Simulation summary

r2SCAN, calibrated run on Cu2FeGeSe4 (I-42m), element: Fe finished: ⁵⁷Fe Mössbauer isomer shift δ = 0.54 mm/s